Relaxed structures from a DFT study of these cases:
- an O vacancy with added H near the interface of monoclinic HfO2(001) on amorphous SiO2
- an O vacancy near the interface of monoclinic HfO2(001) on amorphous SiO2

They can include metastable forms and reference structures, such as a clean host or a free molecule. Learned potentials proposed many of the starting structures, and made any amorphous part.

A periodic cell (HHf50O177Si39, charge +1), relaxed in r2SCAN:
267
Lattice="11.4649 0 0 0.1224 11.5557 0 0 0 26.6217" pbc="T T T"
O 10.492 1.847 0.11
O 0.543 4.084 0.052
O 2.895 8.638 0.1
O 7.95 8.841 0.121
O 3.453 11.322 0.095
O 1.171 6.743 0.197
O 6.162 4.155 0.298
O 2.794 2.297 0.509
O 9.664 5.306 0.539
O 0.604 9.322 0.511
O 7.463 0.263 0.619
Hf 5.694 11.406 0.666
O 5.465 7.016 0.775
Hf 3.552 6.78 0.965
Hf 10.012 9.023 0.976
Hf 0.789 2.241 1.215
Hf 7.769 4.5 1.234
Hf 9.134 0.792 1.4
Hf 4.734 3.186 1.361
Hf 0.148 5.593 1.575
Hf 2.42 10.102 1.551
Hf 6.837 7.998 1.68
O 1.206 0.322 1.783
O 8.319 2.696 1.814
O 3.63 4.892 1.762
O 5.872 9.743 1.902
O 10.653 7.367 2.014
O 5.487 1.457 2.357
O 10.145 10.7 2.412
O 0.929 3.783 2.541
O 7.766 6.174 2.465
O 3.309 8.369 2.583
O 10.828 1.758 2.739
O 8.63 8.679 2.738
O 6.313 4.035 2.823
O 1.707 6.286 2.81
O 3.867 10.973 2.796
O 3.556 2.851 3.233
O 10.348 5.127 3.239
O 8.15 0.563 3.291
O 1.253 9.739 3.273
O 5.907 7.589 3.508
Hf 0.225 0.009 3.648
Hf 7.156 2.304 3.678
Hf 2.644 4.622 3.684
Hf 9.515 6.978 3.712
Hf 4.857 9.359 3.752
Hf 3.993 1.061 4.027
Hf 10.877 3.361 4.144
Hf 1.793 7.943 4.125
Hf 8.687 10.312 4.101
Hf 6.341 5.697 4.166
O 1.955 0.785 4.42
O 8.87 3.045 4.511
O 4.342 5.402 4.481
O 6.679 10.026 4.483
O 11.249 7.561 4.581
O 5.885 1.317 5.044
O 1.326 3.64 5.097
O 8.239 5.933 5.122
O 10.567 10.552 5.064
O 3.669 8.248 5.174
O 11.158 1.469 5.328
O 6.613 3.783 5.39
O 2.081 6.087 5.41
O 8.973 8.393 5.398
O 4.399 10.723 5.373
O 3.615 2.051 5.915
O 1.388 8.995 5.922
O 8.301 11.312 5.947
O 10.518 4.392 5.966
O 5.981 6.606 6.066
Hf 1.608 1.744 6.267
Hf 8.498 4.063 6.336
Hf 10.878 8.638 6.344
Hf 6.308 10.961 6.309
Hf 3.953 6.366 6.367
Hf 9.928 0.424 6.713
Hf 5.342 2.74 6.714
Hf 3.136 9.653 6.749
Hf 0.794 5.085 6.764
Hf 7.721 7.36 6.795
O 8.998 2.242 7.149
O 4.383 4.525 7.13
O 2.181 11.456 7.065
O 6.763 9.148 7.157
O 11.348 6.883 7.255
O 6.241 1.048 7.681
O 1.667 3.378 7.703
O 10.91 10.288 7.674
O 8.603 5.67 7.773
O 4.042 7.962 7.79
O 0.126 1.306 7.905
O 7.042 3.635 7.988
O 2.471 5.936 8.026
O 4.811 10.514 7.978
O 9.378 8.213 8.079
O 2.015 9.287 8.507
O 8.859 0.081 8.574
O 4.303 2.413 8.573
O 11.173 4.745 8.622
O 6.693 7.05 8.697
Hf 7.925 1.877 8.903
Hf 3.354 4.214 8.941
Hf 1.107 11.103 8.851
Hf 5.698 8.816 8.985
Hf 10.265 6.543 9.074
Hf 4.74 0.576 9.315
Hf 0.16 2.917 9.314
Hf 7.136 5.216 9.406
Hf 2.549 7.554 9.438
Hf 9.414 9.835 9.411
O 2.737 0.198 9.72
O 5.132 4.906 9.818
O 7.43 9.505 9.841
O 9.654 2.434 9.888
O 0.561 7.143 9.97
O 6.638 0.814 10.285
O 2.042 3.143 10.276
O 11.296 10.124 10.271
O 0.451 1.029 10.409
O 8.989 5.414 10.399
O 4.448 7.732 10.418
O 7.356 3.303 10.531
O 2.856 5.576 10.592
O 5.146 10.196 10.605
O 9.747 7.958 10.795
O 4.356 1.544 11.128
O 2.175 8.868 11.093
O 11.28 3.857 11.235
O 9.055 10.903 11.262
Hf 2.315 1.321 11.43
O 6.749 6.178 11.504
Hf 9.24 3.666 11.581
Hf 4.748 5.894 11.601
Hf 0.204 8.282 11.708
Hf 7.104 10.457 11.679
Hf 10.685 0.18 11.788
Hf 6.184 2.187 11.811
Hf 1.573 4.597 12.003
Hf 3.865 9.392 12.009
O 5.082 3.867 12.429
Hf 8.441 7.019 12.38
O 1.527 6.848 12.497
O 2.862 11.119 12.509
O 7.684 8.838 12.595
O 9.694 1.723 12.818
O 2.608 2.925 12.805
O 0.146 10.142 12.803
O 7.276 0.691 12.91
O 0.836 0.86 12.887
O 7.666 3.106 13.045
O 9.423 5.035 13.038
O 4.088 7.601 13.001
O 5.442 10.561 13.11
O 3.316 5.323 13.204
O 10.54 7.178 13.207
Si 4.05 3.182 13.519
Si 1.5 10.923 13.535
O 4.842 1.66 13.632
O 0.512 4.826 13.635
Si 2.749 6.805 13.578
Si 8.303 1.748 13.684
Si 10.647 5.658 13.936
O 2.137 9.316 13.899
Si 5.081 0.117 14.276
O 7.987 6.776 14.346
H 8.455 9.289 14.549
O 3.992 3.639 15.017
O 2.265 7.122 15.089
O 3.978 11.15 15.133
O 1.498 11.439 15.114
O 8.242 1.758 15.302
Si 1.651 8.625 15.343
O 6.236 0.253 15.377
O 8.805 8.985 15.408
O 10.433 5.446 15.522
O 11.531 8.766 15.52
Si 10.398 10.063 15.72
Si 8.096 7.48 15.77
Si 2.717 10.997 16.105
Si 6.936 1.408 16.26
O 6.661 7.749 16.416
O 6.01 2.735 16.451
Si 4.624 3.591 16.491
O 2.45 9.442 16.499
O 4.809 5.139 16.885
O 8.97 6.859 16.98
Si 10.243 5.862 17.075
O 2.847 0.305 17.411
O 3.478 2.906 17.379
O 10.272 10.046 17.374
O 0.095 6.641 17.597
O 7.222 0.774 17.712
O 4.493 7.715 17.673
Si 6.008 8.31 17.781
O 6.304 9.893 17.793
Si 4.143 6.15 17.972
O 2.561 5.938 18.074
O 9.988 4.66 18.166
Si 2.921 1.681 18.252
O 1.419 1.964 18.725
Si 7.062 11.032 18.682
Si 1.165 6.326 18.774
Si 10.115 10.479 18.91
O 10.79 0.31 19.194
O 6.588 7.729 19.191
O 8.519 10.601 19.25
O 3.974 1.522 19.441
O 4.862 5.736 19.356
Si 10.644 4.331 19.653
O 0.614 5.088 19.66
O 1.354 7.627 19.69
Si 0.293 1.462 19.778
O 10.789 9.351 19.869
O 6.009 11.311 19.881
O 10.826 2.764 19.987
Si 6.087 6.482 20.094
O 7.329 5.49 20.309
O 1.853 10.068 20.428
Si 0.744 8.876 20.488
Si 4.803 0.74 20.575
O 9.747 4.888 20.882
O 1.098 0.942 21.111
O 5.741 1.79 21.353
O 3.647 0.023 21.493
Si 8.285 5.015 21.526
Si 2.171 11.226 21.528
O 5.482 6.885 21.552
O 5.187 4.242 21.978
O 7.701 3.583 22.082
O 0.536 8.479 22.051
Si 6.189 3.007 22.292
Si 5.026 5.734 22.598
O 8.276 6.159 22.7
O 1.704 10.624 22.986
O 3.535 5.867 23.14
Si 0.752 9.342 23.399
O 6.009 2.417 23.804
O 5.993 5.814 23.896
Si 7.392 6.58 24.008
O 10.787 9.809 23.971
O 10.122 0.7 24.336
O 7.127 8.148 24.268
O 11.226 2.986 24.417
O 1.717 4.654 24.36
O 8.284 10.404 24.507
O 3.511 1.413 24.576
Si 3.222 5.161 24.571
O 1.363 8.425 24.589
O 10.723 5.509 24.76
Si 9.811 10.762 24.809
Si 4.802 2.403 24.858
O 4.154 3.872 24.916
Si 0.335 4.356 25.061
Si 11.085 1.613 25.207
O 8.152 6.01 25.331
Si 7.282 9.399 25.298
O 1.121 1.073 25.686
O 3.451 6.182 25.746
O 5.947 10.181 25.723
Si 9.697 6.216 25.783
Si 2.759 1.088 25.974
O 10.144 7.729 26.012
Si 1.395 8.226 26.185
O 5.23 1.817 26.335
O 9.978 10.772 26.432

A periodic cell (HHf50O177Si39, charge +3), relaxed in r2SCAN:
267
Lattice="11.4649 0 0 0.1224 11.5557 0 0 0 26.6217" pbc="T T T"
O 10.501 1.823 0.124
O 0.527 4.062 0.07
O 2.927 8.613 0.148
O 7.96 8.811 0.101
O 3.466 11.314 0.093
O 1.186 6.716 0.239
O 6.217 4.131 0.308
O 2.824 2.292 0.515
O 9.643 5.317 0.485
O 0.629 9.302 0.549
O 7.489 0.247 0.62
Hf 5.721 11.392 0.646
O 5.489 6.982 0.791
Hf 3.58 6.755 1.01
Hf 10.03 9 0.978
Hf 0.81 2.221 1.218
Hf 7.814 4.477 1.256
Hf 9.158 0.767 1.408
Hf 4.769 3.167 1.351
Hf 0.147 5.565 1.577
Hf 2.45 10.095 1.565
Hf 6.857 7.987 1.671
O 1.229 0.305 1.795
O 8.356 2.675 1.85
O 3.668 4.864 1.787
O 5.885 9.726 1.897
O 10.66 7.339 2.022
O 5.514 1.445 2.355
O 10.17 10.68 2.433
O 0.945 3.765 2.55
O 7.785 6.162 2.474
O 3.331 8.35 2.612
O 10.85 1.737 2.745
O 8.647 8.667 2.74
O 6.34 4.015 2.836
O 1.721 6.261 2.816
O 3.891 10.958 2.805
O 3.573 2.825 3.234
O 10.324 5.084 3.218
O 8.162 0.534 3.293
O 1.276 9.722 3.288
O 5.935 7.578 3.515
Hf 0.366 11.541 3.649
Hf 7.179 2.278 3.676
Hf 2.667 4.596 3.677
Hf 9.526 6.957 3.707
Hf 4.884 9.341 3.75
Hf 4.016 1.044 4.022
Hf 10.894 3.336 4.137
Hf 1.81 7.921 4.122
Hf 8.714 10.296 4.105
Hf 6.362 5.681 4.157
O 1.978 0.762 4.427
O 4.362 5.392 4.481
O 6.708 10.017 4.492
O 8.895 2.977 4.564
O 11.263 7.533 4.593
O 5.902 1.299 5.057
O 1.338 3.614 5.102
O 8.255 5.911 5.128
O 10.59 10.528 5.093
O 3.688 8.228 5.181
O 11.175 1.445 5.33
O 6.639 3.766 5.397
O 2.097 6.065 5.411
O 8.99 8.381 5.401
O 4.421 10.702 5.377
O 3.638 2.035 5.921
O 10.534 4.406 5.942
O 1.409 8.978 5.929
O 8.326 11.339 5.955
O 6 6.59 6.071
Hf 1.632 1.722 6.248
Hf 8.526 4.044 6.331
Hf 3.975 6.357 6.346
Hf 10.9 8.629 6.337
Hf 6.333 10.959 6.295
Hf 9.958 0.411 6.726
Hf 5.366 2.731 6.702
Hf 0.808 5.068 6.738
Hf 3.16 9.636 6.736
Hf 7.735 7.356 6.774
O 4.393 4.508 7.116
O 6.78 9.141 7.143
O 2.208 11.438 7.077
O 9.116 2.281 7.283
O 11.374 6.867 7.269
O 6.294 1.049 7.706
O 1.677 3.369 7.706
O 10.933 10.274 7.709
O 8.622 5.668 7.764
O 4.06 7.953 7.785
O 0.151 1.292 7.89
O 7.068 3.615 7.983
O 2.484 5.925 8.024
O 4.838 10.515 7.974
O 9.397 8.207 8.087
O 2.023 9.259 8.511
O 8.884 0.061 8.594
O 4.322 2.407 8.571
O 11.138 4.698 8.597
O 6.732 7.061 8.702
Hf 1.137 11.08 8.841
Hf 7.93 1.841 8.918
Hf 3.381 4.21 8.917
Hf 10.267 6.514 9.033
Hf 5.736 8.823 8.964
Hf 4.757 0.573 9.301
Hf 0.205 2.895 9.268
Hf 7.172 5.208 9.364
Hf 2.586 7.534 9.4
Hf 9.428 9.812 9.434
O 2.781 0.152 9.729
O 5.163 4.93 9.771
O 7.433 9.57 9.822
O 0.567 7.081 9.994
O 9.681 2.101 10.226
O 2.037 3.163 10.248
O 6.628 0.828 10.311
O 0.55 1.054 10.317
O 9.028 5.366 10.363
O 4.457 7.759 10.383
O 11.309 10.17 10.368
O 7.408 3.309 10.511
O 2.885 5.576 10.592
O 5.152 10.211 10.616
O 9.742 7.959 10.8
O 4.344 1.553 11.115
O 2.163 8.844 11.091
O 11.261 3.848 11.208
O 9.028 10.903 11.298
Hf 2.323 1.308 11.396
Hf 4.802 5.919 11.533
O 6.8 6.171 11.479
Hf 10.487 0.516 11.565
Hf 9.214 3.715 11.613
Hf 0.224 8.239 11.634
Hf 7.057 10.517 11.682
Hf 6.149 2.237 11.803
Hf 1.549 4.597 11.946
Hf 3.863 9.412 11.974
O 5.081 3.947 12.362
Hf 8.404 7.1 12.391
O 1.565 6.815 12.533
O 7.501 8.825 12.496
O 2.726 11.079 12.473
O 0.688 0.787 12.757
O 2.578 2.943 12.764
O 7.22 0.738 12.944
O 4.122 7.587 12.928
O 9.653 1.757 12.995
O 11.295 10.129 12.995
O 7.624 3.169 13.053
O 9.409 5.092 13.068
O 3.358 5.256 13.218
O 10.576 7.238 13.223
O 5.294 10.674 13.154
Si 3.991 3.379 13.486
Si 2.834 6.763 13.544
Si 1.363 10.93 13.488
O 4.883 1.849 13.571
O 0.5 4.817 13.611
Si 8.205 1.814 13.74
O 1.998 9.294 13.832
H 10.83 9.783 13.774
Si 10.675 5.704 13.899
Si 4.948 0.316 14.244
O 7.981 6.912 14.349
O 3.538 0.148 14.975
O 3.874 3.613 15.046
O 2.57 7.16 15.087
O 1.19 11.344 15.072
Si 1.936 8.634 15.336
O 8.092 1.79 15.353
O 6.003 0.358 15.456
O 10.529 5.565 15.525
O 0.402 8.47 15.805
Si 8.041 7.292 15.886
Si 2.53 11.216 15.995
O 9.288 8.346 16.158
Si 6.771 1.494 16.316
O 2.699 9.628 16.342
O 6.673 7.885 16.434
O 5.91 2.865 16.522
Si 4.489 3.667 16.523
O 4.553 5.248 16.86
O 8.442 6.069 16.926
Si 10.695 8.46 16.89
Si 9.959 5.579 17.017
O 2.407 0.504 17.319
O 3.398 2.995 17.489
O 4.381 7.837 17.54
O 10.977 6.895 17.697
O 7.104 0.857 17.757
Si 5.902 8.401 17.754
O 6.218 9.98 17.817
O 2.247 6.281 17.891
Si 3.895 6.321 17.882
O 10.742 9.719 17.851
O 10.144 4.379 18.058
Si 2.847 1.716 18.284
Si 7.039 11.08 18.692
Si 0.92 6.526 18.76
O 1.484 2.108 19.022
O 8.565 10.639 19.083
O 4.026 1.21 19.228
O 6.391 7.772 19.17
Si 10.175 10.544 19.166
O 10.823 0.409 19.255
O 4.5 5.928 19.326
O 0.469 5.253 19.605
O 1.021 7.866 19.58
Si 10.598 4.308 19.661
Si 0.321 1.518 19.973
O 6.129 11.284 20.015
Si 5.826 6.534 20.054
O 10.859 2.828 20.208
O 7.041 5.485 20.193
O 10.664 9.619 20.399
Si 4.814 0.704 20.54
O 1.841 10.113 20.518
O 9.524 4.981 20.633
Si 0.675 8.997 20.677
O 5.622 1.918 21.199
O 1.06 0.933 21.3
Si 8.088 5.073 21.367
O 3.659 0.07 21.516
O 5.312 6.93 21.537
Si 2.2 11.245 21.645
O 7.6 3.633 21.969
O 5.083 4.296 21.983
Si 6.094 3.053 22.224
O 0.678 8.4 22.166
O 8.16 6.236 22.509
Si 4.945 5.782 22.624
O 1.784 10.593 23.088
O 3.476 5.898 23.216
Si 0.832 9.309 23.502
O 5.968 2.379 23.704
O 5.981 5.863 23.86
Si 7.39 6.622 23.906
O 10.849 9.778 24.011
O 7.128 8.179 24.212
O 10.162 0.667 24.337
O 11.176 2.986 24.433
O 1.763 4.516 24.404
O 8.33 10.388 24.506
O 3.511 1.413 24.57
Si 3.23 5.119 24.623
O 10.815 5.542 24.75
O 1.428 8.374 24.659
Si 4.821 2.381 24.83
Si 9.853 10.737 24.825
O 4.227 3.87 24.924
Si 0.347 4.328 25.075
Si 11.088 1.606 25.218
O 8.231 6.026 25.153
Si 7.305 9.393 25.278
O 1.135 1.095 25.7
Si 9.728 6.228 25.726
O 5.974 10.181 25.705
O 3.439 6.126 25.81
Si 2.776 1.086 25.977
O 10.175 7.734 26.008
O 5.267 1.797 26.304
Si 1.426 8.195 26.25
O 10.006 10.752 26.45

A periodic cell (HHf50O177Si39, charge +3), relaxed in r2SCAN:
267
Lattice="11.4649 0 0 0.1224 11.5557 0 0 0 26.6217" pbc="T T T"
O 10.493 1.83 0.118
O 0.521 4.069 0.064
O 2.916 8.622 0.141
O 7.949 8.822 0.096
O 3.456 11.319 0.09
O 1.181 6.721 0.238
O 6.194 4.14 0.296
O 2.81 2.296 0.512
O 9.637 5.32 0.488
O 0.618 9.307 0.546
O 7.479 0.249 0.617
Hf 5.708 11.4 0.639
O 5.48 6.985 0.783
Hf 3.57 6.762 0.996
Hf 10.017 9.01 0.973
Hf 0.798 2.228 1.215
Hf 7.793 4.487 1.24
Hf 4.752 3.177 1.348
Hf 9.146 0.777 1.401
Hf 0.136 5.572 1.574
Hf 2.436 10.102 1.56
Hf 6.843 7.997 1.663
O 1.214 0.312 1.791
O 8.337 2.684 1.832
O 3.645 4.872 1.777
O 5.862 9.732 1.885
O 10.648 7.348 2.015
O 5.498 1.453 2.35
O 10.156 10.689 2.424
O 0.932 3.771 2.547
O 7.771 6.17 2.463
O 3.315 8.355 2.604
O 10.838 1.744 2.749
O 8.632 8.675 2.73
O 6.321 4.026 2.821
O 1.702 6.268 2.818
O 3.873 10.966 2.802
O 3.562 2.837 3.235
O 10.319 5.097 3.22
O 8.152 0.548 3.288
O 1.265 9.731 3.288
O 5.922 7.589 3.507
Hf 0.356 11.55 3.649
Hf 7.162 2.289 3.663
Hf 2.65 4.606 3.676
Hf 9.512 6.966 3.698
Hf 4.865 9.349 3.743
Hf 3.997 1.052 4.018
Hf 10.883 3.347 4.136
Hf 6.343 5.691 4.144
Hf 1.794 7.927 4.117
Hf 8.699 10.305 4.093
O 1.961 0.778 4.427
O 8.88 3.004 4.537
O 4.343 5.408 4.469
O 6.688 10.034 4.474
O 11.246 7.543 4.588
O 5.887 1.31 5.046
O 1.326 3.624 5.103
O 8.236 5.925 5.114
O 10.575 10.538 5.08
O 3.669 8.24 5.173
O 11.165 1.46 5.351
O 6.618 3.778 5.379
O 2.079 6.073 5.412
O 8.973 8.391 5.391
O 4.399 10.712 5.371
O 3.621 2.032 5.926
O 10.519 4.414 5.943
O 1.39 8.978 5.931
O 8.311 11.333 5.946
O 5.981 6.597 6.06
Hf 1.619 1.731 6.265
Hf 8.508 4.058 6.311
Hf 3.955 6.369 6.339
Hf 10.883 8.636 6.329
Hf 6.315 10.972 6.281
Hf 9.936 0.419 6.716
Hf 5.35 2.745 6.691
Hf 0.797 5.063 6.743
Hf 3.134 9.651 6.73
Hf 7.715 7.365 6.759
O 4.365 4.517 7.104
O 6.757 9.152 7.127
O 2.157 11.438 7.071
O 9.067 2.274 7.219
O 11.367 6.876 7.273
O 6.263 1.058 7.689
O 1.662 3.369 7.707
O 8.606 5.679 7.75
O 10.908 10.284 7.69
O 4.032 7.964 7.776
O 0.128 1.288 7.955
O 7.051 3.633 7.962
O 2.462 5.934 8.027
O 4.812 10.531 7.963
O 9.378 8.206 8.077
O 2.015 9.282 8.525
O 8.857 0.082 8.579
O 4.321 2.433 8.571
O 11.137 4.698 8.613
O 6.701 7.076 8.678
Hf 7.936 1.881 8.903
Hf 3.351 4.217 8.905
Hf 5.7 8.834 8.942
Hf 1.11 11.09 8.865
Hf 10.278 6.53 9.031
Hf 4.767 0.594 9.274
Hf 0.144 2.886 9.319
Hf 7.146 5.227 9.333
Hf 2.553 7.542 9.406
Hf 9.385 9.825 9.383
O 2.757 0.251 9.678
O 5.138 4.961 9.747
O 7.395 9.572 9.8
O 0.553 7.078 10.024
O 9.654 2.305 10.059
O 6.641 0.847 10.302
O 2.014 3.157 10.26
O 9.004 5.41 10.341
O 11.265 10.098 10.291
O 4.439 7.778 10.379
O 0.49 0.994 10.493
O 7.347 3.36 10.501
O 2.875 5.582 10.599
O 5.112 10.238 10.599
O 9.724 7.971 10.826
O 4.371 1.573 11.105
O 2.146 8.823 11.103
O 11.264 3.874 11.24
O 8.998 10.899 11.257
Hf 2.388 1.361 11.383
Hf 9.215 3.776 11.52
Hf 4.816 5.931 11.516
O 6.802 6.189 11.462
Hf 10.586 0.148 11.745
Hf 0.201 8.257 11.691
Hf 7.012 10.504 11.659
Hf 6.194 2.233 11.813
Hf 1.555 4.626 11.955
Hf 3.843 9.399 11.967
O 5.161 3.968 12.39
Hf 8.404 7.118 12.389
O 2.639 11.086 12.391
O 7.454 8.825 12.482
O 1.583 6.819 12.595
O 2.623 2.982 12.752
O 11.541 10.177 12.842
O 4.156 7.575 12.913
O 7.174 0.659 12.959
O 0.827 0.968 13.04
O 7.831 3.007 12.975
O 9.403 5.088 13.05
O 5.228 10.676 13.143
O 9.74 1.337 13.172
O 3.397 5.25 13.223
O 10.582 7.212 13.229
Si 4.029 3.428 13.489
O 4.909 1.87 13.566
O 0.497 4.788 13.626
Si 2.882 6.76 13.565
Si 1.437 10.828 13.555
H 0.515 1.55 13.744
Si 8.266 1.632 13.743
Si 10.664 5.681 13.9
O 2.173 9.284 13.89
Si 4.923 0.331 14.227
O 7.988 6.917 14.347
O 3.468 0.202 14.899
O 3.877 3.606 15.055
O 2.688 7.138 15.123
O 1.192 11.239 15.143
O 8.058 1.715 15.347
Si 2.065 8.612 15.398
O 5.925 0.336 15.484
O 10.518 5.527 15.526
Si 8.083 7.308 15.88
O 0.54 8.427 15.87
Si 2.576 11.206 16.017
O 9.369 8.319 16.113
Si 6.746 1.46 16.318
O 6.73 7.931 16.436
O 2.832 9.634 16.378
O 5.916 2.85 16.521
Si 4.504 3.664 16.529
O 4.59 5.243 16.857
O 8.456 6.089 16.936
Si 10.761 8.452 16.867
Si 9.966 5.579 17.026
O 2.488 0.51 17.326
O 3.41 3.014 17.507
O 4.422 7.814 17.541
O 11.007 6.877 17.692
O 7.09 0.844 17.763
Si 5.934 8.394 17.76
O 10.763 9.709 17.835
O 6.206 9.977 17.844
O 2.281 6.266 17.902
Si 3.929 6.303 17.889
O 10.137 4.38 18.073
Si 2.876 1.73 18.304
Si 7.044 11.071 18.706
Si 0.942 6.509 18.757
O 1.488 2.093 19.005
Si 10.188 10.529 19.147
O 8.576 10.628 19.072
O 10.833 0.397 19.242
O 6.429 7.753 19.168
O 4.048 1.247 19.265
O 4.539 5.905 19.328
O 0.489 5.235 19.601
O 1.04 7.85 19.58
Si 10.61 4.302 19.67
Si 0.327 1.505 19.963
O 6.143 11.282 20.034
Si 5.861 6.52 20.056
O 10.867 2.815 20.201
O 7.076 5.474 20.207
O 10.675 9.604 20.381
O 1.852 10.101 20.515
Si 4.832 0.703 20.565
O 9.555 4.973 20.665
Si 0.685 8.985 20.67
O 5.65 1.9 21.238
O 1.071 0.924 21.289
Si 8.114 5.068 21.39
O 3.667 0.058 21.522
O 5.335 6.924 21.533
Si 2.208 11.234 21.642
O 7.621 3.631 21.994
O 5.101 4.291 21.982
Si 6.113 3.054 22.246
O 0.676 8.396 22.161
O 8.172 6.233 22.53
Si 4.953 5.778 22.617
O 1.783 10.588 23.084
O 3.478 5.896 23.195
Si 0.824 9.308 23.496
O 5.976 2.397 23.731
O 5.978 5.862 23.863
Si 7.384 6.624 23.916
O 10.841 9.785 23.998
O 7.12 8.183 24.211
O 10.154 0.674 24.329
O 11.178 2.989 24.427
O 1.745 4.548 24.392
O 8.322 10.393 24.496
O 3.505 1.419 24.568
Si 3.219 5.133 24.609
O 10.791 5.541 24.747
O 1.413 8.374 24.656
Si 4.81 2.393 24.836
Si 9.845 10.743 24.816
O 4.203 3.877 24.92
Si 0.336 4.337 25.07
Si 11.082 1.61 25.212
O 8.211 6.032 25.176
Si 7.296 9.402 25.271
O 1.126 1.094 25.694
Si 9.716 6.232 25.731
O 5.965 10.193 25.695
O 3.434 6.147 25.791
Si 2.766 1.091 25.973
O 10.166 7.739 26.005
Si 1.415 8.2 26.247
O 5.251 1.806 26.309
O 9.998 10.759 26.44
